DFT results

According to r²SCAN+rVV10//rev-vdW-DF2, the reaction iPr-dad* → CH3CH(CH3)NCHCNCH(CH3)CH3* + H* on Si-terminated CoSi2(111) (iPr-dad: 1,4-diisopropyl-1,4-diazabutadiene) (remark: not checked against measurements) has a reaction energy (each species adsorbed separately) of -0.17 eV.

According to r²SCAN+rVV10//rev-vdW-DF2, the elementary step RuH2(PF3)* + * → RuH(PF3)* + H* on Ru(0001) (remark: this method puts whole depositions too far uphill; a bond is so stretched that an adsorbate may be little more than its pieces; a ligand is bound by another atom than usual) has a reaction energy (each species adsorbed separately) of -0.68 eV.

According to rev-vdW-DF2, the reaction TiI4* + SiCl3* → TiI3* + SiCl3I* on Si-terminated C49-TiSi2(021) (axes a < c < b) (remark: this method puts whole depositions too far uphill; the surface itself rearranges) has a reaction energy (each species adsorbed separately) of 0.82 eV.

According to rev-vdW-DF2//r²SCAN+rVV10, the reaction [C4H9S]* + WCl5 → Cl* + [C4H9S]WCl4 at a full inhibitor layer of butanethiol (bound by BuSH → C4H9S* + ½ H2; 5.6 per nm²), less one molecule per cell, on bare (100) face of TiN (1.78 nm² cell) (remark: not checked against measurements; other bonds change too; the reference layer relaxed to a lower form) has a reaction energy (from the separated reactants to the separated products) of 0.05 eV.

At the ωB97M-V//r²SCAN+rVV10 level, the reaction OH* + BuSH → SBu* + H2O (BuSH = butanethiol) on α-cristobalite SiO2(101) surface with a single-silanol density of 4.9 nm⁻² (1.63 nm² cell) (remark: not checked against measurements; the gaseous product is hardly bound there) shows a reaction energy (from the separated reactants to the adsorbed products) of 0.38 eV.

According to optB88-vdW//rev-vdW-DF2, the reaction PhEt* + O* → cyclo[C(CHCH3)CHCHCHCHCH]* + OH* on Mo(110) (PhEt: ethylbenzene) (remark: not checked against measurements) has a reaction energy (each species adsorbed separately) of 0.53 eV.

According to RPBE//rev-vdW-DF2, CH3NH2* → CH3* + NH2* on the Mo/N-terminated β-Mo2N(001) surface (remark: not checked against measurements) has a reaction energy (each species adsorbed separately) of -0.18 eV.

At the HSE06-D3(BJ)//r²SCAN+rVV10 level, the reaction SiMe3(NMe2) → SiC5H15N(H)* (in which the surface's O-H bond parts, with what it took from the surface in brackets; SiMe3(NMe2) = (dimethylamino)trimethylsilane) on amorphous TiO2 with 4.1 OH per 100 Å² of surface (1.46 nm² cell) (remark: not checked against measurements; one patch of a glass that a learned potential made) shows a reaction energy (from the separated reactants to the adsorbed products) of -1.77 eV.

According to rev-vdW-DF2, cleavage of iodine from surface-bound SiHI3, with SiHI2 and I both staying adsorbed, on NiSi2(111) terminated by silicon (remark: not checked against measurements) has a reaction energy (each species adsorbed separately) of -1.16 eV.

According to optB88-vdW//rev-vdW-DF2, CHNH* dissociation into CH* and NH* on the Al-terminated θ-CuAl2(001) surface (remark: not checked against measurements) has a reaction energy (each species adsorbed separately) of -1.53 eV.

According to optB88-vdW//rev-vdW-DF2, Al(CH3)* → Al* + CH3* on the Al/Co-terminated CoAl(110) surface (remark: this method puts whole depositions too far uphill) has a reaction energy (each species adsorbed separately) of 0.64 eV.

At the optB88-vdW//rev-vdW-DF2 level, the carbon-depositing step CCCC* → CCC* + C* on silicon-terminated NbSi2(10-12) (remark: not checked against measurements; the surface itself rearranges) shows a reaction energy (each species adsorbed separately) of 0.36 eV.

At the HSE06-D3(BJ)//r²SCAN+rVV10 level, the reaction Si2H5* → SiH* + SiH4(g) (elimination from an adsorbed fragment; the group's SiH3 leaves with one of its own H atoms) at two bonded surface atoms (Si-Si2H5 and Si-H) on Si(110) surface with its remaining dangling bonds terminated by H (1.25 nm² cell) (remark: not checked against measurements) shows a reaction energy (to the separated products) of 2.21 eV.

At the r²SCAN+rVV10 level, the reaction Mo(CO)6 → MoC6O6(NH2)* (in which the surface's Si-N bond parts, with what it took from the surface in brackets) at a full inhibitor layer of trichloro(propyl)silane (bound by Si(nPr)Cl3 + H* → SiC3H7Cl2* + HCl; 2.6 per nm²) on amorphous Si3N4 film surface with NH2 and NH site densities of 4.3 and 4.3 nm⁻², respectively (1.16 nm² cell) (remark: not checked against measurements; its edge-sharing tetrahedra may be unusually reactive; one patch of a glass that a learned potential made; the slab has a lower form) shows a reaction energy (from the separated reactants to the adsorbed products) of 1.28 eV.

At the optB88-vdW//rev-vdW-DF2 level, cleavage of nitrogen from surface-bound CCN, with C2 and N both staying adsorbed, on Al3Ta(110) terminated by aluminum (remark: not checked against measurements) shows a reaction energy (each species adsorbed separately) of 0.31 eV.

At the r²SCAN+rVV10//rev-vdW-DF2 level, the elementary step NH* + O* → OH* + N* on NiAl(110) with mixed Al/Ni termination (remark: not checked against measurements) shows a reaction energy (each species adsorbed separately) of 0.81 eV.

At the r²SCAN+rVV10//rev-vdW-DF2 level, the surface reaction C2H5_ads → CH3_ads + CH2_ads over Rh(211) (remark: not checked against measurements; the slab's lower magnetic state isn't used) shows a reaction energy (each species adsorbed separately) of -0.09 eV.

At the RPBE//rev-vdW-DF2 level, the surface reaction Co(CO)(NO)_ads → Co(NO)_ads + CO_ads over Co(0001) (remark: this method puts whole depositions too far uphill; a ligand is bound by another atom than usual) shows a reaction energy (each species adsorbed separately) of 0.04 eV.

At the r²SCAN+rVV10//rev-vdW-DF2 level, the reaction CH3C(CH)CH3* → CH3C(C)CH3* + H* on Al-terminated Al3Ti(110) (remark: not checked against measurements) shows a reaction energy (each species adsorbed separately) of 0.23 eV.

At the optB88-vdW//r²SCAN+rVV10 level, the reaction OH* + BuCCH → C6H9* + H2O (BuCCH = 1-hexyne) on amorphous HfO2 with 6.7 OH per 100 Å² of surface (1.19 nm² cell) (remark: not checked against measurements; one patch of a glass that a learned potential made) shows a reaction energy (from the separated reactants to the adsorbed products) of -0.32 eV, a reaction energy (from the separated reactants to the separated products) of 0.56 eV and a desorption energy of the gaseous product of 0.88 eV.

At the optB88-vdW//rev-vdW-DF2 level, CHCHCH(ads) → C2H2(ads) + CH(ads) on mixed-terminated (Al/Rh) RhAl(110) (remark: not checked against measurements) shows a reaction energy (each species adsorbed separately) of 0.13 eV.

At the r²SCAN+rVV10//rev-vdW-DF2 level, the reaction MoOI3* → MoOI2* + I* on Si-terminated hexagonal MoSi2(10-11) (remark: this method puts whole depositions too far uphill; the surface itself rearranges) shows a reaction energy (each species adsorbed separately) of -0.90 eV.

According to rev-vdW-DF2, the elementary step CH3NCH2* + * → CH3NCH* + H* on Cu(111) (remark: not checked against measurements) has a reaction energy (each species adsorbed separately) of 0.37 eV.

At the rev-vdW-DF2//r²SCAN+rVV10 level, the reaction O-H* + Ru(C6H6)(chd) → O-Ru(C6H6)(chd·H)* (Ru(C6H6)(chd) = (benzene)(1,3-cyclohexadiene)ruthenium) on amorphous Al2O3 with 7.2 OH per nm² (1.11 nm² cell) (remark: not checked against measurements; one patch of a glass that a learned potential made; other bonds change too; the slab has a lower form) shows a reaction energy (from the separated reactants to the adsorbed products) of -0.66 eV.

According to r²SCAN+rVV10//rev-vdW-DF2, CHCHC* → CHC* + CH* on Co/Si-terminated CoSi(100) with 16.2 Si/nm² preadsorbed (1.17 nm² cell) (remark: not checked against measurements; the surface itself rearranges; the layer rearranges into a lower form than its reference; the layer is metastable; the slab's lower magnetic state isn't used) has a reaction energy (each species adsorbed separately) of -0.87 eV.

According to RPBE//rev-vdW-DF2, the reaction Ta(NH)Br3* → Ta(HBr)NBr2* on N-terminated ε-TaN(10-11) (remark: this method puts whole depositions too far uphill) has a reaction energy (each species adsorbed separately) of 1.34 eV.

According to RPBE//rev-vdW-DF2, cleavage of hydrogen from surface-bound CH3NH, with CH3N and H both staying adsorbed, on Mo3Si(110) terminated by silicon (remark: not checked against measurements) has a reaction energy (each species adsorbed separately) of 0.48 eV.

At the optB88-vdW//rev-vdW-DF2 level, the conversion of the SiH3OC(CH3)(CHC(CH3)(O)) adsorbate to acetylacetonate and SiH3 adspecies at the Si-terminated (011) surface of the MnP-type phase of RhSi (unit cell with b < a < c) (acac: acetylacetonate) (remark: not checked against measurements; a lower, chelated state may have been missed) shows a reaction energy (each species adsorbed separately) of -0.45 eV.

At the rev-vdW-DF2 level, the elementary step CH3C(O)CC(CH3)O* → CH3C(C)O* + CH3CO* on the Ru/Si-terminated (110) surface of RuSi in the CsCl structure type (remark: not checked against measurements) shows a reaction energy (each species adsorbed separately) of 0.50 eV.

At the rev-vdW-DF2 on r²SCAN+rVV10 geometries level, the reaction Si-CH3 + HCl → Si-Cl + CH4 of one molecule with one Si-CH3 bond in porous organosilicate glass (SiCOH) with two methyl groups to three Si (modelled as Si27C18O45H54) (at one 1.84 Å bond picked for a low transition state, with the attacked Si bonded to O at 1.61, O at 1.63, O at 1.63 and C at 1.84 Å, and the leaving C to 3 H and 1 Si at angles of 111°, 111° and 112° to the bond) (remark: the same calculation in r2SCAN+rVV10 missed its lab check on reaction energies; the glass is a bond-switching model) shows a reaction energy (from the free gas and the empty glass, with the by-product removed to the gas, negative if favourable) of -1.02 eV.

At the optB88-vdW//r²SCAN+rVV10 level, the reaction O-H* + Hf(NMe2)4 → O-Hf(NMe2)3* + HNMe2 (Hf(NMe2)4 = tetrakis(dimethylamido)hafnium) on disordered RuO2 adlayer on Ru(0001) with surface OH coverage of 3.8 per nm² (model of native RuOx on Ru) (1.57 nm² cell) (remark: not checked against measurements; its electronic state is in doubt; one patch of a glass that a learned potential made) shows a reaction energy (from the separated reactants to the adsorbed products) of -3.43 eV, a reaction energy (from the separated reactants to the separated products) of -2.58 eV and a desorption energy of the gaseous product of 0.85 eV.

According to r²SCAN on r²SCAN+rVV10 geometries, the reaction Si-N + H2O → Si-OH + H-N of one molecule with one Si-N bond in Si28B24N54C8H10 model of amorphous SiBCN with 8 at.% hydrogen (at one 1.71 Å bond picked as typical, with the attacked Si bonded to 3 N and 1 C, and the leaving N to 1 H and 2 Si at angles of 114° and 128° to the bond) (remark: the same calculation in r2SCAN+rVV10 missed its lab check on reaction energies; the glass is a bond-switching model; this glass's gap and easiest reactions may be those of defects; the attacked bond doesn't fully break) has a reaction energy (from the free gas and the empty glass, negative if favourable) of 1.33 eV.